Crystal & Space group & Functional & Lowest optical phonon frequency at Γ (imaginary shown as negative) [cm^-1] \\
\hline
NbPtSi2 & #129 & HSE12s & 74.73 \\